Computed values

SiO$_2$(101) (α-cristobalite, single SiOH: 4.9 nm⁻²), O atom (in C9H17N2O3Zr; bonded to 2 O) of the adsorbed product of the step O-Zr(C5H5)(NMe2)2* + O3 → O-Zr(C5H5)(NMe2)(NMeCH2-OOOH)* (earlier: ZrCp(NMe2)3 binds at O-H and loses NMe2 as HNMe2), adsorbate coverage of 0.61 per nm²
functional: PBEsol ΔSCF on r2SCAN+rVV10 geometries
remark: its lab check passed, but had no case like this; the product may have lower forms; less sure, as electrons probably drifted into a level that the hole pulls down
core-level O 1s binding energy (from the vacuum level of the adsorbate-free surface, calibrated to one measured line): 540.43 eV
core-level O 1s binding-energy shift (relative to the substrate's own line): 2.49 eV

hydroxyl-covered (0001) face of alpha-Al$_2$O$_3$ bearing 15.3 bridged OH groups per square nanometre, surface O atom (bonded to H and 2 Al, and to Hf of the adsorbate; 0.1 Å above the adsorbate-free surface's top heavy atom; one of 2 alike) beside the adsorbed product of the step O-H* + Hf(OMe)4 → O-Hf(OMe)3* + MeOH, adsorbate coverage of 0.73 per nm²
functional: PBEsol ΔSCF on r2SCAN+rVV10 geometries
remark: its lab check passed, but had no case like this; the product may have lower forms
core-level O 1s binding energy (from the vacuum level of the adsorbate-free surface, calibrated to one measured line): 536.25 eV
core-level O 1s binding-energy shift (relative to the substrate's own line): 1.91 eV

monoclinic HfO$_2$(-111) hydroxylated to 2.3 bridged and 2.3 terminal OH groups/nm², surface O atom (bonded to 2 H and Hf; donating 2 H bonds to O; 0.1 Å above the adsorbate-free surface's top heavy atom) beside reacted acetylacetone (enol) (split into C5H7O2 (on Hf) and H (on O)), adsorbate coverage of 0.76 per nm²
functional: HSE06 ΔSCF on r2SCAN+rVV10 geometries
remark: its lab check passed, but had no case like this; other products may be lower
core-level O 1s binding energy (from the vacuum level of the adsorbate-free surface, calibrated to one measured line): 538.28 eV
core-level O 1s binding-energy shift (relative to the substrate's own line): 3.09 eV

bare Si(100), with buckled dimers (p(2×2)), O atom (bonded to S, and to Si of the surface) of intact adsorbed SOCl2, coverage 0.85 per nm²
functional: PBEsol ΔSCF on r2SCAN+rVV10 geometries
remark: its lab check passed, but had no case like this; at best metastable, as a reacted form is lower; a bond of the surface opens; less sure, as electrons probably drifted into a level that the hole pulls down
core-level O 1s binding energy (from the vacuum level of the adsorbate-free surface, calibrated to one measured line): 537.17 eV

monoclinic HfO$_2$(010) sandwiched between TiN(001) electrodes with an excess of 3.7 O atoms/nm², O atom (bonded to 1 Ti at 1.98 Å and 2 Hf at 2.05 to 2.20 Å; 2.0 Å into the monoclinic HfO2(010) from the electrode's outer plane) in a stack
functional: PBEsol ΔSCF on r2SCAN geometries
remark: atoms' shifts narrowly missed their lab check; one small model of the interface; the oxide's binding energies are probably too high
core-level O 1s binding energy (from the Fermi level, calibrated to one measured line): 530.44 eV

pristine ruthenium (0001) substrate, O atom (in CO; bonded to C) of reacted RuCpEt(CO)2 (split into C8H10ORu (on Ru) and CO (on Ru)), adsorbate coverage of 0.99 per nm²
functional: r2SCAN ΔSCF on r2SCAN+rVV10 geometries
remark: its lab check passed, but had no case like this; other products may be lower
core-level O 1s binding energy (from the Fermi level, calibrated to one measured line): 530.22 eV

InGaZnO$_4$ (amorphous, 6.9 surface OH per nm²), O atom (in C6H17N2OZr; bonded to H and Zr, and to Zn of the surface; accepting an H bond from O, donating an H bond to O) of the adsorbed product of the step O-Zr(NEtMe)3* + H2O → O-Zr(NEtMe)2(OH)* + HNEtMe (earlier: Zr(NEtMe)4 binds at O-H and loses NEtMe as HNEtMe), adsorbate coverage of 0.86 per nm²
functional: PBEsol ΔSCF on r2SCAN+rVV10 geometries
remark: its lab check passed, but had no case like this; one small patch, and a learned potential made the glass; the surface is metastable, as it has a lower form; the product may have lower forms
core-level O 1s binding energy (from the vacuum level of the adsorbate-free surface, calibrated to one measured line): 535.84 eV
core-level O 1s binding-energy shift (relative to the substrate's own line): 1.19 eV